Simulation summary

We ran r2SCAN on HSE06 geometries on an Ag-on-Al substitution in alpha-aluminum(III) oxide (space group R3̄c, rhombohedral) (charge -1, spin 1/2, about C1 symmetry, nucleus: O with 3 Al at 1.80 to 1.92 Å and 1 Ag at 2.27 Å, 2.27 Å from the atom with the most spin) and found that its ¹⁷O quadrupole coupling constant is 2.12 MHz and its atomic spin population (Voronoi partitioning) is 0.053 electrons.